Computed values

Formula & Method & Remark & Result \\
\hline
interstitial H in amorphous In-Ga-Mg oxide (In:Ga:Mg = 1:1:1) & HISS & a learned potential made the glass; not checked against measurements & (+1/-1) transition level standard deviation over samples (most stable site per charge, only hydride configurations in the -1 state) 0.17 eV; standard deviation across samples of the thermodynamic (+1/-1) transition level, each charge state at its most stable site 0.22 eV \\
interstitial H in non-crystalline SnO$_{2}$ & HSE06 (relaxed in HSE06) & a learned potential made the glass; not checked against measurements; the RPA puts such levels lower in energy & (+1/-1) transition level standard deviation over samples (most stable site per charge, only hydride configurations in the -1 state) 0.08 eV \\